DFT results

Compound; Symmetry; Case; Functional; Remark; Energy of substitution [eV]
ordered In0.25Ga0.75Se; P3m1, #156; substitutional Pb on the Ga site (PbGa) (site 3 of 3), 1 in 12; PBE+D3; doubtful: it includes the strain energy of another functional's geometry; 1.50
orthorhombic LaBCO; -; substitutional N on the O site (NO) (site 4 of 4), 1 in 14; DFT-PBE; -; 4.22
Ga2AlAs3; Imm2; Si substituting for Ga, 1 in 10; DFT-PBEsol; -; 1.39
CaF4Mg; Cmmm, #65; substitutional Sb on the Mg site (SbMg), 1 in 4; revPBE+D3(BJ); doubtful: it includes the strain energy of another functional's geometry; 5.88
Pb3SSeTe; P3m1, #156; substitutional Sb on the Te site (SbTe), 1 in 4; PET-MAD-S 1.6 (machine-learned potential); -; 1.16
Br3N3PdTa2; Cm, #8; substitutional Te on the Br site (TeBr) (site 3 of 3), 1 in 9; PBE+D3(BJ); -; 1.38
ordered In0.5Sc0.5N; Cm, #8; substitutional O on the N site (ON) (site 2 of 6), 1 in 18; DFT-PBEsol; -; -2.12
ordered W0.5Mo0.5Se2; Pmma, #51; substitutional S on the Se site (SSe) (next to 2 Mo and 1 W), 1 in 16; rev-vdW-DF2; doubtful: it includes the strain energy of another functional's geometry; -0.70
Mg3SSe2; Imm2; In substituting for Mg (next to 1 S and 3 Se), 1 in 15; DFT-PBEsol; -; 2.49
α-quartz GeO2; P3121; F substituting for O, 1 in 18; SevenNet-l3i5 (machine-learned potential); -; 0.59
ordered Al0.25Ga0.75P; P-43m, #215; substitutional Si on the Ga site (SiGa), 1 in 12; DFT-PBE; doubtful: it includes the strain energy of another functional's geometry; 1.45
ThCr2Si2-type As2BaRh2; I4/mmm, #139; substitutional Si on the As site (SiAs), 1 in 10; DFT-r2SCAN; -; -0.04
Na3AuS2; R-3c; Mn substituting for Au, 1 in 4; DFT-PBEsol; -; 1.42
LiO4Ti2; Imm2, #44; substitutional H on the O site (HO) (site 3 of 4), 1 in 20; MACE-MPA-0 (machine-learned potential); -; 4.83
Cd2Se3TeZn2; Pmm2, #25; substitutional Sb on the Se site (SbSe) (site 2 of 2), 1 in 12; BLYP; doubtful: it includes the strain energy of another functional's geometry; 2.26
AlN (aluminium nitride); -; substitutional As on the N site (AsN), 1 in 18; DFT (LDA); -; 5.79